With r2SCAN, we obtain for the (1 0 1) In5Y4Ba surface (#123) (d_slab = 11.1 Å) (remark: doubtful) an average DOS within approximately ±0.2 eV of the Fermi level of 0.762 states/eV per atom.

With HSE06, we obtain for ScGe (I41/amd) an average DOS within approximately ±0.2 eV of the Fermi level of 0.576 states/eV per atom.

Calculations on Sc2SbS (#166) with r2SCAN yield an average DOS within approximately ±0.2 eV of the Fermi level of 0.458 states/eV per atom and an average Fermi velocity of 4.806 10⁵ m/s.

With r2SCAN, we obtain for the (11-20) surface of Ba2NiZn (R3m) (4.3 Å film) an average DOS within approximately ±0.2 eV of the Fermi level of 0.501 states/eV per atom.

With optB88-vdW, we obtain for the (0 1 0) SnAuCa4N2 surface (#38) (d_slab = 3.5 Å) (remark: doubtful: the cells may differ in a second way, such as a distortion that only some of them made, so their differences needn't come from the stated change) an average DOS within approximately ±0.2 eV of the Fermi level of 0.449 states/eV per atom.

With PBEsol, we obtain for the (1 1 0) Zn4AuPd3 surface (#123) (d_slab = 6.1 Å) an average DOS within approximately ±0.2 eV of the Fermi level of 0.340 states/eV per atom.

With SCAN+rVV10, we obtain for Ir2TbB2 (#70) an average DOS within approximately ±0.2 eV of the Fermi level of 0.632 states/eV per atom, a spin polarisation of the electronic states near the Fermi level of -30.20 % and a maximum local spin moment of 5.830 μ_B.

Calculations on the (0 0 1) SnInZr surface (#63) (d_slab = 8.3 Å) with HSEsol yield an average DOS within approximately ±0.2 eV of the Fermi level of 0.599 states/eV per atom.

With HSE06, we obtain for ScZrIn (I4mm) an average DOS within approximately ±0.2 eV of the Fermi level of 0.513 states/eV per atom and an average Fermi velocity of 4.489 10⁵ m/s.

With vdW-DF2, we obtain for the (10-10) surface of Sc3Cu4Si2 (P-62m) (21.9 Å film) an average DOS within approximately ±0.2 eV of the Fermi level of 0.556 states/eV per atom.

With r2SCAN, we obtain for the (110) surface of ScW (P4/nmm) (9.1 Å film) an average DOS within approximately ±0.2 eV of the Fermi level of 1.021 states/eV per atom.

Calculations on YMg5 (#155) with mTASK yield an average DOS within approximately ±0.2 eV of the Fermi level of 0.445 states/eV per atom.

Calculations on Pt8Ag (P-31m) with LDA yield an average DOS within approximately ±0.2 eV of the Fermi level of 1.501 states/eV per atom.

Calculations on the (11-20) ordered Ba0.5Sr0.5Au2 surface (#191) (d_slab = 7.1 Å) with PBEsol+D3(BJ) yield an average DOS within approximately ±0.2 eV of the Fermi level of 0.307 states/eV per atom.

With HSE03, we obtain for a (11-20) film of Ta4SnC2P (about 8 Å thick (on the ordered crystal's own axes), with Si for the outermost Sn) an average DOS within approximately ±0.2 eV of the Fermi level of 0.450 states/eV per atom.

Calculations on Ga4Co2Zr3 (#12) with BEEF-vdW yield an average DOS within approximately ±0.2 eV of the Fermi level of 0.667 states/eV per atom.

With HSE06, we obtain for the (1 0 0) Sn2RhNiLa surface (#129) (d_slab = 4.4 Å) (remark: doubtful) an average DOS within approximately ±0.2 eV of the Fermi level of 0.702 states/eV per atom.

Calculations on the (0001) Cu2Ir3 surface (#166) (d_slab = 10.7 Å) with r2SCAN yield an average DOS within approximately ±0.2 eV of the Fermi level of 1.534 states/eV per atom.

With r2SCAN, we obtain for the (0 1 0) WHf3C4 surface (#12) (d_slab = 4.8 Å) an average DOS within approximately ±0.2 eV of the Fermi level of 0.338 states/eV per atom.

Calculations on the (100) surface of LaCu2 (I41/amd) (11.9 Å film) with PBEsol yield an average DOS within approximately ±0.2 eV of the Fermi level of 0.606 states/eV per atom.

With HSE06, we obtain for Ca5Mg (P-6m2) an average DOS within approximately ±0.2 eV of the Fermi level of 0.927 states/eV per atom.

Calculations on Sb2CrS6 (#12) with OFR2 yield an average DOS within approximately ±0.2 eV of the Fermi level of 0.339 states/eV per atom, a spin polarisation of the electronic states near the Fermi level of -25.90 % and a maximum local spin moment of 2.736 μ_B.

Calculations on the (1 1 0) CoRuMgSi surface (#216) (d_slab = 12.3 Å) with HISS yield an average DOS within approximately ±0.2 eV of the Fermi level of 0.310 states/eV per atom.

With HSE12, we obtain for InAgTi (#12) an average DOS within approximately ±0.2 eV of the Fermi level of 0.309 states/eV per atom, a spin polarisation of the electronic states near the Fermi level of 16.05 % and a maximum local spin moment of 1.151 μ_B.